compound, space group, system, functional, volume [Å³ per atom]
Ti2PtPdGa2, P-6m2, at 16 GPa, r²SCAN, 13.9
monoclinic ordered Sc₀.₆In₀.₄N, C2/m, -, GGA-PBEsol, 11.7
Zn3SeTe2, P3m1, -, PET-OMat-S (machine-learned potential), 27.6
rhombohedral Sc₂MgSe, R3̄m, -, optB86b-vdW, 22.7
rhombohedral InCuGe₂O₆, R3, -, GGA-PBEsol, 10.2
HgBe5S3Se3, P3m1, -, PET-OMat-S+D3(BJ) (machine-learned potential), 17.0
cubic Al₂NiMo, Fm3̄m, +1% biaxial strain in the (001) plane, GGA-PBEsol, 13.4
trigonal MoHfS₃Te, P3m1, at 0.5 GPa, LDA, 19.6
tetragonal Sc₄In₂YLaTe₄, I4mm, -, r²SCAN, 27.2
hexagonal Al₃NiPtPdZr₃, P6̄, -, GGA-PBEsol, 16.8
orthorhombic ZnMgSSe, Pmm2, -, r²SCAN, 22.7
tetragonal GaZn₂PN₄, I4̄, +3% biaxial strain in the (001) plane, PBEsol+U, 10.4
hexagonal NiCuTa, P6₃/mmc, -, r²SCAN, 13.3
tetragonal ordered In₀.₄Al₀.₆P, I4̄m2, -, vdW-DF3-opt2, 22.6
tetragonal Pt₂IrTi, P4/mmm, -, SCAN, 14.2
cubic AlCu₂Pt, F4̄3m, -, HSE12s, 13.3